[r²SCAN] Ba4CuO5 (P21/m, no. 11): mass density = 5.92 g/cm3, cohesive energy of the solid = 4.97 eV atom⁻¹
[spin-polarised G₀W₀@HSE06 (with PBE+U's spin-orbit coupling added)] CsVO2 (I-42d, no. 122), start: HSE06: SOC-corrected G₀W₀ bandgap (HSE06 starting point) = 3.34 eV, exchange splitting of the conduction band minimum from G0W0 on top of HSE06 including spin-orbit coupling = 0.00 eV, separation between the CBM and the lowest empty d state in spin-orbit-corrected one-shot GW starting from HSE06 = 0.00 eV
[r²SCAN] Ga(NH3)H3 (Pmn21, no. 31): cell volume per atom = 11 Å^3/atom
[rev-vdW-DF2] TlCdClF2 (P4mm, no. 99): magnetic moment = 0.0 μB/atom
[PBE] CaBeGe (P4/nmm, no. 129), nonmagnetic calculation: ΔH_f = -0.4 eV atom⁻¹
[PBE] BiAcTe (I4/mmm, no. 139): ΔH_f = -1.2 eV atom⁻¹
[r²SCAN] NaZrS2 (P63/mmc, no. 194): mass density = 3.70 g/cm3, energy above the convex hull of competing phases = 28 meV atom⁻¹, cohesive energy of the solid = 4.89 eV atom⁻¹, density of states at the Fermi level = 0.38 per eV per atom
[r2SCAN+rVV10] Ti4Ta5C8O2 (P-3m1, no. 164): ΔH_f = -1.2 eV atom⁻¹
[r²SCAN] V2Mn4AlAs (P4/mmm, no. 123): ΔH_f = -0.3 eV atom⁻¹
[r²SCAN] BaAgSb (P-6m2, no. 187): ΔH_f = -0.9 eV atom⁻¹
[PBE] U2NiSb4 (P-4m2, no. 115): mass density = 9.97 g/cm3, energy above the convex hull of competing phases = -30 meV atom⁻¹, cohesive energy of the solid = 4.37 eV atom⁻¹, density of states at the Fermi level = 1.78 per eV per atom
[r2SCAN+U+rVV10] Be2MnF6 (C2/c, no. 15) (remark: the magnetic order is undecided): magnetic moment = 0.6 μB/atom
[r2SCAN+rVV10] RbCuZrS3 (Cmcm, no. 63): magnetic moment = 0.0 μB/atom
[G₀W₀@r2SCAN] scheelite HfGeO4: smallest direct quasiparticle gap from G0W0 on top of r2SCAN = 6.97 eV, difference between the direct and fundamental band gaps (G0W0 from r2SCAN) = 0.11 eV
[r2SCAN with spin-orbit coupling in second variation] LiMnWCl6 (P312, no. 149): orbital moment m_L of the most magnetic atom calculated with r²SCAN = 0.000 Bohr magnetons
[PBE] KGdO2 (R-3m, no. 166): magnetic moment = 0.0 μB/atom
[r²SCAN] IrPt3Zn4 (I4/mmm, no. 139): mass density = 15.50 g/cm3, cohesive energy of the solid = 4.27 eV atom⁻¹, density of states at the Fermi level = 0.188 per eV per atom
[r²SCAN] Mn4SbTe3 (P63/mmc, no. 194): mass density = 6.38 g/cm3, cohesive energy of the solid = 3.19 eV atom⁻¹, density of states at the Fermi level = 0.37 per eV per atom
[r2SCAN+D4] VBr5 (C2/m): calculated VBM–CBM gap = 0.7 eV
[PBEsol] LiNO3 (R-3c, no. 167): absolute ratio of negative- to positive-Grüneisen mode contributions to thermal expansion at 300 K (PBEsol) = 0.0 %
[r²SCAN] NbTcB (P-62m, no. 189): mass density = 8.98 g/cm3, energy above the convex hull of competing phases = -4 meV atom⁻¹, cohesive energy of the solid = 6.93 eV atom⁻¹, density of states at the Fermi level = 0.29 per eV per atom
[r²SCAN] Ag3Cl2F4 (C2/m, no. 12): ΔH_f = -1.0 eV atom⁻¹
[r²SCAN] BaNi3V2O8(OH)2 (R-3m, no. 166): mass density = 4.64 g/cm3, energy above the convex hull of competing phases = -21 meV atom⁻¹, cohesive energy of the solid = 5.29 eV atom⁻¹
[r²SCAN] CaNiSi (Pnma), no spin: ΔH_f = -0.5 eV atom⁻¹
[DD-RSH-CAM with spin-orbit coupling] NaCl-type CsI: calculated minimum direct energy gap less the fundamental gap with the dielectric-dependent range-separated hybrid DD-RSH-CAM = 0.00 eV
[r2SCAN+rVV10] TlGdS2 (R-3m, no. 166): G = 29 GPa, elastic modulus = 73 GPa
[r²SCAN] KNi2TeSe (P4/mmm, no. 123): ΔH_f = -0.5 eV atom⁻¹
[PBE] Rb2MgZnP2 (Pmmn, no. 59): cell volume per atom = 29 Å^3/atom
[r2SCAN+rVV10] CuGaTe2 (Pna21, no. 33): mass density = 6.00 g/cm3, energy above the convex hull of competing phases = 10 meV atom⁻¹, cohesive energy of the solid = 3.35 eV atom⁻¹ [experiment: CuGaTe2 (I-42d): cohesive energy = 3.239 eV per atom (heat of atomization); CuGaTe2 (chalcopyrite, I-42d): density = 5.99 g/cm³]
[r2SCAN+rVV10] Be2MnN2 (I4/mmm, no. 139): largest atomic magnetic moment = 3.39 Bohr magnetons, saturation magnetization = 0.00 T, energetic preference for ferromagnetism over the lowest-lying alternative ordering = -404 meV per magnetic atom
[r2SCAN+rVV10] Pt4Se3Cl2 (C2/c, no. 15): ΔH_f = -0.4 eV atom⁻¹
[r²SCAN] RbAgF2 (Pa-3, no. 205): mass density = 4.70 g/cm3, energy above the convex hull of competing phases = 106 meV atom⁻¹, cohesive energy of the solid = 3.27 eV atom⁻¹